Simulation summary

Si0.5Ge0.5(100) (2×1) reconstruction with one F on each atom of the dimers, etch step (*Ge)(*Si)(*SiF)GeF + F(g) → (*Ge)(*Si)GeF2 + *SiF• (F• breaking the Ge-Si dimer bond, from the Ge side), at a site where one Ge atom starts bonded to F at 1.74, Si at 2.40, Si at 2.47, Ge at 2.44 Å, 1.22 nm² cell by r2SCAN+rVV10 (remark: one random arrangement of the alloy) -> new germanium–fluorine bond length in the product 1.74 Å